Relaxed structures from a DFT study of N2H4 adsorbed on Rh(211) precovered with 1.7 acac per nm²

They can include metastable forms and reference structures, such as a clean host or a free molecule. Learned potentials proposed many of the starting structures, and made any amorphous part.

A slab (C15H25N2O6Rh120), relaxed in rev-vdW-DF2 with the first 60 atoms held:
168
Lattice="13.4753 0 0 -2.6951 13.2031 0 0 0 25" pbc="T T F"
Rh 6.738 0 6
Rh -0.27 1.32 6
Rh 6.199 2.641 6
Rh -0.808 3.961 6
Rh 5.66 5.281 6
Rh -1.347 6.601 6
Rh 5.121 7.922 6
Rh -1.887 9.242 6
Rh 4.582 10.562 6
Rh -2.426 11.883 6
Rh 2.156 0.44 6.778
Rh 8.624 1.76 6.778
Rh 1.617 3.081 6.778
Rh 8.085 4.401 6.778
Rh 1.078 5.721 6.778
Rh 7.546 7.042 6.778
Rh 0.539 8.362 6.778
Rh 7.007 9.682 6.778
Rh 0 11.002 6.778
Rh 6.468 12.323 6.778
Rh 11.05 0.88 7.556
Rh 4.043 2.2 7.556
Rh 10.511 3.521 7.556
Rh 3.504 4.841 7.556
Rh 9.972 6.161 7.556
Rh 2.965 7.482 7.556
Rh 9.433 8.802 7.556
Rh 2.426 10.122 7.556
Rh 8.894 11.443 7.556
Rh 1.887 12.763 7.556
Rh 0 0 8.334
Rh 6.468 1.32 8.334
Rh -0.539 2.641 8.334
Rh 5.929 3.961 8.334
Rh -1.078 5.281 8.334
Rh 5.39 6.601 8.334
Rh -1.617 7.922 8.334
Rh 4.851 9.242 8.334
Rh -2.156 10.562 8.334
Rh 4.312 11.883 8.334
Rh 8.894 0.44 9.112
Rh 1.887 1.76 9.112
Rh 8.355 3.081 9.112
Rh 1.347 4.401 9.112
Rh 7.816 5.721 9.112
Rh 0.808 7.042 9.112
Rh 7.277 8.362 9.112
Rh 0.27 9.682 9.112
Rh 6.738 11.002 9.112
Rh -0.269 12.323 9.112
Rh 4.312 0.88 9.89
Rh 10.78 2.2 9.89
Rh 3.773 3.521 9.89
Rh 10.241 4.841 9.89
Rh 3.234 6.161 9.89
Rh 9.702 7.482 9.89
Rh 2.695 8.802 9.89
Rh 9.163 10.122 9.89
Rh 2.156 11.443 9.89
Rh 8.624 12.763 9.89
Rh 6.187 2.636 10.647
Rh 5.645 5.279 10.643
Rh 11.577 9.237 10.645
Rh 11.028 11.881 10.645
Rh 13.18 1.321 10.656
Rh 12.647 3.959 10.656
Rh 12.103 6.599 10.656
Rh 5.102 7.921 10.655
Rh 4.557 10.556 10.656
Rh 4.02 13.197 10.656
Rh 2.128 0.438 11.392
Rh 8.596 1.761 11.432
Rh 1.594 3.082 11.391
Rh 8.074 4.391 11.413
Rh 1.039 5.731 11.434
Rh 7.533 7.036 11.39
Rh 0.514 8.342 11.424
Rh 6.984 9.681 11.393
Rh -0.013 11.004 11.387
Rh 6.439 12.322 11.397
Rh 11.051 0.868 12.248
Rh 4.047 2.202 12.171
Rh 10.507 3.51 12.202
Rh 3.495 4.85 12.191
Rh 9.978 6.173 12.236
Rh 2.984 7.451 12.224
Rh 9.438 8.809 12.18
Rh 2.43 10.106 12.203
Rh 8.884 11.451 12.208
Rh 1.889 12.788 12.216
Rh 0.005 0.002 13.007
Rh 6.457 1.32 13.024
Rh -0.527 2.639 13.034
Rh 5.947 3.973 12.985
Rh 12.391 5.279 13.022
Rh 5.414 6.602 13.009
Rh 11.838 7.935 13.027
Rh 4.847 9.238 13.046
Rh -2.128 10.58 12.99
Rh 4.304 11.87 13.041
Rh 8.864 0.399 13.688
Rh 1.861 1.749 13.681
Rh 1.32 4.381 13.684
Rh 7.817 5.745 13.683
Rh 7.249 8.363 13.673
Rh 0.242 9.718 13.673
Rh 6.703 10.994 13.689
Rh -0.262 12.341 13.696
Rh 8.33 3.094 13.76
Rh 0.785 7.031 13.786
Rh 3.757 3.495 14.412
Rh 9.177 10.114 14.434
Rh 2.105 11.428 14.425
Rh 4.276 0.878 14.52
Rh 10.717 2.182 14.493
Rh 10.243 4.844 14.452
Rh 3.288 6.093 14.482
Rh 9.647 7.5 14.503
Rh 2.593 8.806 14.474
Rh 8.616 12.729 14.489
O 7.818 2.884 15.826
N 0.553 7.284 15.887
H -0.346 7.75 16.064
H 6.308 6.041 16.232
H -1.548 12.175 16.201
H 0.134 0.44 16.27
H 5.658 3.736 16.251
C 4.584 3.951 16.308
N 1.667 8.153 16.306
O 4.3 1.581 16.431
H -0.548 3.694 16.424
O 10.354 4.488 16.424
C 4.252 5.374 16.438
H 0.599 6.399 16.41
O 9.472 8.06 16.446
H 11.03 10.05 16.368
C 9.984 10.376 16.384
C 8.524 2.101 16.523
C 9.978 2.075 16.519
C 3.731 2.793 16.495
C 10.826 3.257 16.51
C 9.01 9.312 16.502
C 9.797 11.811 16.475
O 3.02 5.819 16.59
H 5.125 7.342 16.567
H 6.924 8.83 16.609
O 8.644 12.403 16.582
H 1.725 2.083 16.735
C -2.429 12.634 16.68
C 5.392 6.299 16.787
H 2.349 7.521 16.775
H 1.324 8.883 16.939
H 10.415 1.206 17.021
H 8.113 0.1 17.116
C 12.224 3.149 17.072
H 1.932 3.83 17.101
C 7.646 9.488 17.114
H 7.308 10.529 17.051
H 12.552 2.106 17.159
C 2.39 2.838 17.177
H 6.724 1.224 17.302
C 7.811 1.121 17.411
H -2.233 12.712 17.765
H 5.613 6.204 17.867
H 12.24 3.616 18.073
H 2.53 2.586 18.244
H 7.699 9.184 18.175
H 8.115 1.253 18.461

A slab (C15H25N2O6Rh120), relaxed in rev-vdW-DF2 with the first 60 atoms held:
168
Lattice="13.4753 0 0 -2.6951 13.2031 0 0 0 25" pbc="T T F"
Rh 6.738 0 6
Rh -0.27 1.32 6
Rh 6.199 2.641 6
Rh -0.808 3.961 6
Rh 5.66 5.281 6
Rh -1.347 6.601 6
Rh 5.121 7.922 6
Rh -1.887 9.242 6
Rh 4.582 10.562 6
Rh -2.426 11.883 6
Rh 2.156 0.44 6.778
Rh 8.624 1.76 6.778
Rh 1.617 3.081 6.778
Rh 8.085 4.401 6.778
Rh 1.078 5.721 6.778
Rh 7.546 7.042 6.778
Rh 0.539 8.362 6.778
Rh 7.007 9.682 6.778
Rh 0 11.002 6.778
Rh 6.468 12.323 6.778
Rh 11.05 0.88 7.556
Rh 4.043 2.2 7.556
Rh 10.511 3.521 7.556
Rh 3.504 4.841 7.556
Rh 9.972 6.161 7.556
Rh 2.965 7.482 7.556
Rh 9.433 8.802 7.556
Rh 2.426 10.122 7.556
Rh 8.894 11.443 7.556
Rh 1.887 12.763 7.556
Rh 0 0 8.334
Rh 6.468 1.32 8.334
Rh -0.539 2.641 8.334
Rh 5.929 3.961 8.334
Rh -1.078 5.281 8.334
Rh 5.39 6.601 8.334
Rh -1.617 7.922 8.334
Rh 4.851 9.242 8.334
Rh -2.156 10.562 8.334
Rh 4.312 11.883 8.334
Rh 8.894 0.44 9.112
Rh 1.887 1.76 9.112
Rh 8.355 3.081 9.112
Rh 1.347 4.401 9.112
Rh 7.816 5.721 9.112
Rh 0.808 7.042 9.112
Rh 7.277 8.362 9.112
Rh 0.27 9.682 9.112
Rh 6.738 11.002 9.112
Rh -0.269 12.323 9.112
Rh 4.312 0.88 9.89
Rh 10.78 2.2 9.89
Rh 3.773 3.521 9.89
Rh 10.241 4.841 9.89
Rh 3.234 6.161 9.89
Rh 9.702 7.482 9.89
Rh 2.695 8.802 9.89
Rh 9.163 10.122 9.89
Rh 2.156 11.443 9.89
Rh 8.624 12.763 9.89
Rh 6.187 2.636 10.647
Rh 5.645 5.279 10.643
Rh 11.577 9.237 10.645
Rh 11.028 11.881 10.645
Rh 13.18 1.321 10.656
Rh 12.647 3.959 10.656
Rh 12.103 6.599 10.656
Rh 5.102 7.921 10.655
Rh 4.557 10.557 10.656
Rh 4.02 13.197 10.656
Rh 2.128 0.438 11.392
Rh 8.596 1.761 11.432
Rh 1.594 3.082 11.391
Rh 8.074 4.391 11.413
Rh 1.039 5.731 11.434
Rh 7.533 7.036 11.39
Rh 0.514 8.342 11.424
Rh 6.984 9.682 11.393
Rh -0.013 11.004 11.387
Rh 6.439 12.322 11.398
Rh 11.051 0.868 12.248
Rh 4.047 2.202 12.171
Rh 10.507 3.511 12.202
Rh 3.495 4.85 12.191
Rh 9.978 6.173 12.236
Rh 2.984 7.451 12.224
Rh 9.438 8.809 12.18
Rh 2.43 10.106 12.203
Rh 8.884 11.451 12.208
Rh 1.889 12.788 12.216
Rh 0.005 0.002 13.007
Rh 6.457 1.32 13.024
Rh -0.526 2.639 13.034
Rh 5.947 3.973 12.985
Rh 12.391 5.279 13.022
Rh 5.414 6.602 13.009
Rh 11.838 7.935 13.027
Rh 4.847 9.238 13.046
Rh -2.128 10.58 12.99
Rh 4.304 11.87 13.041
Rh 8.864 0.399 13.689
Rh 1.861 1.749 13.681
Rh 1.32 4.381 13.684
Rh 7.817 5.745 13.683
Rh 7.249 8.363 13.673
Rh 0.242 9.718 13.673
Rh 6.703 10.994 13.689
Rh -0.262 12.341 13.696
Rh 8.33 3.094 13.761
Rh 0.785 7.031 13.785
Rh 3.757 3.495 14.412
Rh 9.177 10.114 14.434
Rh 2.105 11.428 14.425
Rh 4.276 0.878 14.52
Rh 10.716 2.182 14.493
Rh 10.244 4.844 14.452
Rh 3.288 6.093 14.483
Rh 9.647 7.5 14.503
Rh 2.593 8.806 14.474
Rh 8.616 12.729 14.489
O 7.818 2.886 15.826
N 0.552 7.284 15.887
H -0.347 7.751 16.063
H 6.306 6.044 16.233
H -1.543 12.164 16.201
H 0.144 0.432 16.264
H 5.658 3.738 16.251
C 4.583 3.952 16.308
N 1.666 8.153 16.306
O 4.302 1.582 16.431
H -0.539 3.679 16.419
O 10.366 4.486 16.423
C 4.25 5.375 16.438
H 0.598 6.399 16.409
O 9.463 8.058 16.446
H 11.027 10.043 16.37
C 9.982 10.372 16.385
C 8.523 2.118 16.538
C 9.977 2.075 16.517
C 3.732 2.793 16.495
C 10.833 3.253 16.506
C 9.005 9.311 16.502
C 9.8 11.808 16.475
O 3.018 5.819 16.59
H 5.122 7.343 16.571
H 6.917 8.836 16.607
O 8.65 12.404 16.582
H 1.728 2.079 16.736
C -2.423 12.627 16.678
C 5.39 6.3 16.789
H 2.347 7.521 16.775
H 1.323 8.884 16.939
H 10.409 1.206 17.022
H 7.306 10.534 17.049
C 12.23 3.137 17.067
H 1.931 3.828 17.1
C 7.641 9.492 17.112
H 8.109 0.144 17.215
H 12.553 2.092 17.153
C 2.391 2.837 17.177
H 6.722 1.278 17.357
C 7.809 1.176 17.466
H -2.227 12.708 17.763
H 5.612 6.203 17.867
H 12.249 3.603 18.068
H 2.532 2.586 18.244
H 7.692 9.188 18.173
H 8.117 1.353 18.509

A slab (C15H25N2O6Rh120), relaxed in rev-vdW-DF2 with the first 60 atoms held:
168
Lattice="13.4753 0 0 -2.6951 13.2031 0 0 0 25" pbc="T T F"
Rh 6.738 0 6
Rh -0.27 1.32 6
Rh 6.199 2.641 6
Rh -0.808 3.961 6
Rh 5.66 5.281 6
Rh -1.347 6.601 6
Rh 5.121 7.922 6
Rh -1.887 9.242 6
Rh 4.582 10.562 6
Rh -2.426 11.883 6
Rh 2.156 0.44 6.778
Rh 8.624 1.76 6.778
Rh 1.617 3.081 6.778
Rh 8.085 4.401 6.778
Rh 1.078 5.721 6.778
Rh 7.546 7.042 6.778
Rh 0.539 8.362 6.778
Rh 7.007 9.682 6.778
Rh 0 11.002 6.778
Rh 6.468 12.323 6.778
Rh 11.05 0.88 7.556
Rh 4.043 2.2 7.556
Rh 10.511 3.521 7.556
Rh 3.504 4.841 7.556
Rh 9.972 6.161 7.556
Rh 2.965 7.482 7.556
Rh 9.433 8.802 7.556
Rh 2.426 10.122 7.556
Rh 8.894 11.443 7.556
Rh 1.887 12.763 7.556
Rh 0 0 8.334
Rh 6.468 1.32 8.334
Rh -0.539 2.641 8.334
Rh 5.929 3.961 8.334
Rh -1.078 5.281 8.334
Rh 5.39 6.601 8.334
Rh -1.617 7.922 8.334
Rh 4.851 9.242 8.334
Rh -2.156 10.562 8.334
Rh 4.312 11.883 8.334
Rh 8.894 0.44 9.112
Rh 1.887 1.76 9.112
Rh 8.355 3.081 9.112
Rh 1.347 4.401 9.112
Rh 7.816 5.721 9.112
Rh 0.808 7.042 9.112
Rh 7.277 8.362 9.112
Rh 0.27 9.682 9.112
Rh 6.738 11.002 9.112
Rh -0.269 12.323 9.112
Rh 4.312 0.88 9.89
Rh 10.78 2.2 9.89
Rh 3.773 3.521 9.89
Rh 10.241 4.841 9.89
Rh 3.234 6.161 9.89
Rh 9.702 7.482 9.89
Rh 2.695 8.802 9.89
Rh 9.163 10.122 9.89
Rh 2.156 11.443 9.89
Rh 8.624 12.763 9.89
Rh 6.18 2.637 10.644
Rh 12.113 6.598 10.646
Rh 5.099 7.919 10.648
Rh 11.569 9.24 10.647
Rh 4.029 13.198 10.646
Rh 13.185 1.314 10.654
Rh 12.64 3.957 10.654
Rh 5.633 5.279 10.652
Rh 4.556 10.56 10.657
Rh 11.025 11.882 10.658
Rh 2.136 0.438 11.396
Rh 8.614 1.75 11.413
Rh 1.585 3.075 11.402
Rh 8.065 4.395 11.393
Rh 1.049 5.71 11.409
Rh 7.523 7.042 11.39
Rh 0.525 8.362 11.396
Rh 6.981 9.685 11.398
Rh -0.023 10.998 11.398
Rh 6.44 12.325 11.432
Rh 11.047 0.874 12.204
Rh 4.035 2.21 12.205
Rh 10.516 3.537 12.237
Rh 3.501 4.822 12.247
Rh 9.977 6.169 12.18
Rh 2.963 7.478 12.185
Rh 9.429 8.812 12.209
Rh 2.428 10.128 12.248
Rh 8.898 11.432 12.248
Rh 1.892 12.762 12.183
Rh 0.016 0.006 13.041
Rh 6.487 1.334 12.985
Rh 12.933 2.642 13.024
Rh 5.94 3.962 13.006
Rh 12.387 5.287 13.038
Rh 5.405 6.603 13.029
Rh -1.585 7.934 12.999
Rh 4.854 9.237 13.026
Rh -2.146 10.564 13.013
Rh 4.302 11.886 13.023
Rh 1.862 1.763 13.692
Rh 8.349 3.104 13.68
Rh 1.321 4.391 13.703
Rh 7.789 5.724 13.67
Rh 0.785 7.038 13.695
Rh 7.245 8.358 13.688
Rh 0.27 9.69 13.699
Rh 6.713 10.967 13.691
Rh -0.293 12.32 13.681
Rh 8.867 0.453 13.761
Rh 4.316 0.869 14.429
Rh 10.777 2.209 14.449
Rh 3.194 6.142 14.434
Rh 9.706 7.474 14.431
Rh 3.775 3.499 14.497
Rh 10.181 4.863 14.505
Rh 2.677 8.8 14.455
Rh 9.155 10.089 14.491
Rh 2.105 11.447 14.517
Rh 8.576 12.75 14.487
O 8.392 0.246 15.85
H 7.046 3.078 16.149
H -1.062 9.521 16.196
H 6.212 0.893 16.311
H -2.068 10.989 16.34
C 5.157 1.192 16.352
O 10.799 1.902 16.432
H 5.99 4.505 16.389
O 9.868 5.41 16.434
H 11.495 7.363 16.416
C 10.457 7.714 16.404
N 3.297 8.173 16.449
H 4.315 8.31 16.406
C 6.433 12.603 16.446
C 4.213 0.105 16.508
C 11.345 0.71 16.534
H -0.07 1.317 16.464
C 4.935 2.63 16.465
N 3.054 6.734 16.496
C 9.453 6.674 16.495
C 10.288 9.152 16.487
O 2.001 12.059 16.459
C 7.877 12.685 16.536
O 3.772 3.204 16.594
H 7.349 6.27 16.558
O 9.139 9.758 16.583
C 6.17 3.466 16.694
H 2.068 6.59 16.746
C -1.933 9.963 16.707
H 4.765 11.278 16.706
H -0.546 12.768 16.676
H 7.793 7.945 17.046
H 8.357 11.831 17.023
C 2.861 0.258 17.147
C 12.752 0.679 17.078
H 2.49 1.287 17.067
C 8.085 6.889 17.091
H 10.463 12.864 17.107
H 3.652 6.25 17.181
H 6.375 10.566 17.16
C 5.746 11.469 17.165
H 2.921 8.659 17.275
H 6.416 3.444 17.772
H -1.719 9.997 17.791
H 12.742 1.093 18.102
H 8.112 6.558 18.145
H 5.588 11.764 18.218
H 0.249 13.189 18.215

A slab (C15H25N2O6Rh120), relaxed in rev-vdW-DF2 with the first 60 atoms held:
168
Lattice="13.4753 0 0 -2.6951 13.2031 0 0 0 25" pbc="T T F"
Rh 6.738 0 6
Rh -0.27 1.32 6
Rh 6.199 2.641 6
Rh -0.808 3.961 6
Rh 5.66 5.281 6
Rh -1.347 6.601 6
Rh 5.121 7.922 6
Rh -1.887 9.242 6
Rh 4.582 10.562 6
Rh -2.426 11.883 6
Rh 2.156 0.44 6.778
Rh 8.624 1.76 6.778
Rh 1.617 3.081 6.778
Rh 8.085 4.401 6.778
Rh 1.078 5.721 6.778
Rh 7.546 7.042 6.778
Rh 0.539 8.362 6.778
Rh 7.007 9.682 6.778
Rh 0 11.002 6.778
Rh 6.468 12.323 6.778
Rh 11.05 0.88 7.556
Rh 4.043 2.2 7.556
Rh 10.511 3.521 7.556
Rh 3.504 4.841 7.556
Rh 9.972 6.161 7.556
Rh 2.965 7.482 7.556
Rh 9.433 8.802 7.556
Rh 2.426 10.122 7.556
Rh 8.894 11.443 7.556
Rh 1.887 12.763 7.556
Rh 0 0 8.334
Rh 6.468 1.32 8.334
Rh -0.539 2.641 8.334
Rh 5.929 3.961 8.334
Rh -1.078 5.281 8.334
Rh 5.39 6.601 8.334
Rh -1.617 7.922 8.334
Rh 4.851 9.242 8.334
Rh -2.156 10.562 8.334
Rh 4.312 11.883 8.334
Rh 8.894 0.44 9.112
Rh 1.887 1.76 9.112
Rh 8.355 3.081 9.112
Rh 1.347 4.401 9.112
Rh 7.816 5.721 9.112
Rh 0.808 7.042 9.112
Rh 7.277 8.362 9.112
Rh 0.27 9.682 9.112
Rh 6.738 11.002 9.112
Rh -0.269 12.323 9.112
Rh 4.312 0.88 9.89
Rh 10.78 2.2 9.89
Rh 3.773 3.521 9.89
Rh 10.241 4.841 9.89
Rh 3.234 6.161 9.89
Rh 9.702 7.482 9.89
Rh 2.695 8.802 9.89
Rh 9.163 10.122 9.89
Rh 2.156 11.443 9.89
Rh 8.624 12.763 9.89
Rh 6.18 2.637 10.645
Rh 12.113 6.598 10.646
Rh 5.099 7.919 10.648
Rh 11.569 9.24 10.647
Rh 4.029 13.198 10.646
Rh 13.185 1.314 10.654
Rh 12.64 3.957 10.654
Rh 5.633 5.279 10.652
Rh 4.556 10.56 10.656
Rh 11.025 11.881 10.658
Rh 2.135 0.438 11.396
Rh 8.615 1.75 11.414
Rh 1.586 3.075 11.402
Rh 8.064 4.396 11.393
Rh 1.049 5.71 11.41
Rh 7.523 7.043 11.39
Rh 0.525 8.362 11.396
Rh 6.981 9.686 11.398
Rh -0.023 10.998 11.398
Rh 6.44 12.326 11.432
Rh 11.047 0.875 12.206
Rh 4.036 2.209 12.206
Rh 10.516 3.538 12.236
Rh 3.501 4.822 12.246
Rh 9.977 6.169 12.179
Rh 2.963 7.478 12.185
Rh 9.429 8.813 12.208
Rh 2.428 10.129 12.247
Rh 8.898 11.433 12.25
Rh 1.892 12.763 12.183
Rh 0.016 0.006 13.042
Rh 6.488 1.335 12.985
Rh 12.935 2.641 13.023
Rh 5.939 3.963 13.006
Rh 12.388 5.287 13.038
Rh 5.405 6.603 13.028
Rh -1.585 7.934 12.999
Rh 4.854 9.238 13.025
Rh -2.145 10.564 13.013
Rh 4.301 11.887 13.022
Rh 1.863 1.762 13.692
Rh 8.348 3.106 13.681
Rh 1.323 4.39 13.703
Rh 7.789 5.724 13.67
Rh 0.786 7.038 13.696
Rh 7.244 8.359 13.688
Rh 0.271 9.689 13.698
Rh 6.713 10.969 13.691
Rh -0.292 12.321 13.681
Rh 8.868 0.453 13.763
Rh 4.32 0.869 14.432
Rh 10.778 2.213 14.447
Rh 3.195 6.141 14.434
Rh 9.703 7.475 14.428
Rh 3.773 3.499 14.495
Rh 10.181 4.866 14.506
Rh 2.679 8.802 14.454
Rh 9.156 10.089 14.493
Rh 2.105 11.445 14.516
Rh 8.581 12.751 14.485
O 8.405 0.244 15.855
H 7.081 3.014 16.145
H -1.095 9.592 16.193
H 6.215 0.853 16.319
C 5.165 1.168 16.359
O 10.768 1.936 16.436
H 6.047 4.464 16.358
O 9.906 5.428 16.437
H 11.502 7.411 16.401
C 10.457 7.742 16.393
N 3.337 8.18 16.437
H 4.354 8.312 16.369
H -2.129 11.039 16.36
C 6.463 12.601 16.433
C 4.206 0.094 16.509
C 11.341 0.758 16.543
H -0.087 1.407 16.457
C 4.963 2.607 16.468
N 3.09 6.742 16.496
C 9.471 6.686 16.496
C 10.263 9.18 16.48
O 1.978 12.043 16.46
C 7.903 12.717 16.543
O 3.81 3.199 16.594
H 7.375 6.245 16.574
O 9.102 9.762 16.584
H 4.826 11.23 16.648
C 6.211 3.428 16.682
C -1.973 10.011 16.712
H -0.562 12.785 16.667
H 2.109 6.602 16.766
H 8.399 11.872 17.029
C 2.853 0.263 17.144
C 12.752 0.761 17.079
H 2.497 1.298 17.067
C 8.104 6.88 17.1
H 7.794 7.93 17.052
H 6.45 10.543 17.092
C 5.799 11.43 17.118
H 10.486 12.955 17.113
H 3.7 6.26 17.171
H 2.983 8.671 17.27
H 6.456 3.421 17.76
H -1.759 10.033 17.797
H 12.738 1.182 18.1
H 8.143 6.554 18.155
H 5.63 11.695 18.177
H 0.234 13.188 18.211
